Computed values

crystal & symmetry & case & functional & remark & result & lab value \\
\hline
Cd5ZnSe5Te & P3 & neutral Te antisite on the Cd site (site 2 of 3), 36 atoms/cell & HSE06 & - & theoretical widest gap near the Fermi level 1.296 eV; theoretical gap between filled and empty levels 1.296 eV & - \\
PuAl4 & Imma & - & PBEsol & not the ground state & lattice constant a 4.393 Å; lattice constant b 6.095 Å; lattice constant c 13.69 Å; density 6.379 g/cm³; mean distance to the nearest neighbour 2.759 Å; shortest distance between two atoms 2.604 Å & density 6.02 g/cm³ (UAl4 type, X-ray density, X-ray diffraction) \\
CsKSeF6 & P312 & - & AM05 & - & theoretical widest gap near the Fermi level 4.420 eV; theoretical gap between filled and empty levels 4.420 eV & - \\
Cd2Sn2PSb3 & C2 & neutral Sn-site vacancy, 32 atoms/cell & HSE06 & - & theoretical widest gap near the Fermi level 0.526 eV; theoretical gap between filled and empty levels 0.526 eV & - \\
Pd6B & C2/c & - & PBEsol & - & density of states within about 0.4 eV of the Fermi level 0.996 states/eV per atom & - \\
CaSn2Se3 & C2/m & (010) surface, 19.0 Å film & r²SCAN & - & surface energy 0.45 J/m2 & - \\
BaMg2N2O8 & P-3 & - & HSE06 & - & energy of formation -1.37 eV/atom & - \\
Hf2Ni3Cu4 & C2/m & Mn replacing Hf, sublattice concentration 1/8 & r²SCAN & - & lattice constant a 4.726 Å; lattice constant b 8.163 Å; lattice constant c 6.257 Å; mean distance from the doped site to its 15 nearest neighbours 2.791 Å; change in volume per atom -0.742 % & - \\